DFT results

* a-InGaZnO (In:Ga:Zn = 3:2:1), Ga atom (bonded to 5 O; 3.50 Å from the defect) at an O vacancy (charge 0; the missing O was bonded to 2 In and 2 Ga; nearest metals In at 1.9 Å, Ga at 2.2 Å, In at 2.3 Å, Ga at 2.4 Å and In at 2.9 Å): HSE06 on r2SCAN geometries (remark: such values missed their lab check; a learned potential made the glass) gallium-71 quadrupolar coupling C_Q 17.1 MHz
* a-InGaZnO (In:Ga:Zn = 1:3:2), O atom (bonded to 1 In, 1 Ga and 1 Zn; to 2 In and 1 Zn without the defect; 2.68 Å from the defect) at interstitial H (charge -1; as H on metal; nearest metals Zn at 1.9 Å, In at 1.9 Å, Ga at 2.6 Å, In at 2.8 Å and Zn at 2.8 Å): LAK on r2SCAN geometries (remark: such values missed their lab check; a learned potential made the glass; usually not the lowest form at this charge; includes a lasting rearrangement of the glass) NQCC C_Q for ¹⁷O 5.04 MHz